When the band of the Si-O stretch of O bonded to Ge and Si (mixed with the bend of OH bonded to Ge; Ge-O stretch of O bonded to Ge and Si; 2 modes per cell) at the reacting site before the step Ge-O-H* + Hf(NMe2)4 → Ge-O-Hf(NMe2)3* + HNMe2 (earlier: GeCl4 binds at O-H and loses Cl as HCl, then H2O replaces the grafted group's Cl with OH, releasing HCl (three times)) on (101) surface of α-cristobalite SiO<sub>2</sub> with 4.9 Q³ silanols/nm² (in-plane cell area of 1.6 nm²) is calculated with rev-vdW-DF2, the mean length of the stretching bonds is 1.614 Å. We ran PBEsol on the band of the antisymmetric N-C stretch of CH3 bonded to N (mixed with the rock of CH3 bonded to N; the 2nd highest in wavenumber of 3 such; one mode per cell) at the reacting site after the step HfCp(NMe2)3 → Hf(C5H5)(NMe2)2* + NMe2* on bare p(2x2) Si(100) slab with buckled Si–Si dimers (in-plane cell area of 1.2 nm²) (remark: the product may have lower forms) and found that its mean length of the stretching bonds is 1.447 Å. When the band of the C-H stretch of CH bonded to two C (5 modes per cell) at the reacting site after the step N-H* + SiPh(OMe)3 → N-SiPh(OMe)2* + MeOH on β-phase Si<sub>3</sub>N<sub>4</sub> (0001) surface with areal densities of 6.0 NH<sub>2</sub>/nm² and 6.0 NH/nm² (in-plane cell area of 1.5 nm²) is calculated with PBEsol (remark: the product may have lower forms), the mean length of the stretching bonds is 1.097 Å. When the band of the antisymmetric Al-O stretch of O bonded to three Al (one mode per cell) at the reacting site after the step O-SiMe3* + AlMe3 → O-AlMe2* + SiMe4 (earlier: SiMe3(NMe2) binds at O-H and loses NMe2 as HNMe2) on hydroxylated α-Al2O3(0001), with 15.3 bridging OH per nm² (1.4 nm² cell) is calculated with PBEsol (remark: the product may have lower forms), the mean length of the stretching bonds is 1.797 Å. We ran rev-vdW-DF2 on the band of the O-H stretch of OH bonded to Ga and W (one mode per cell) at the reacting site after the step O-WF5* + H2O → O-WF4(OH)* + HF (earlier: WF6 binds at O-H and loses F as HF) on a-InGaZnO<sub>4</sub> (6.9 OH/nm²) (in-plane cell area of 1.2 nm²) (remark: one small patch, and a learned potential made the glass; the product may have lower forms) and found that its mean length of the stretching bonds is 0.974 Å. We ran PBEsol on the band of the W-O stretch of O bonded to three Hf and W (mixed with the symmetric Hf-O stretch of O bonded to three Hf and W; one mode per cell) at the reacting site after the step O-H* + WF6 → O-WF5* + HF on OH-covered monoclinic HfO<sub>2</sub>(-111) (2.3 terminal OH nm⁻², 2.3 bridging OH nm⁻²) (in-plane cell area of 1.3 nm²) (remark: other bonds also changed, which the equation doesn't show; the product may have lower forms) and found that its mean length of the stretching bonds is 1.992 Å.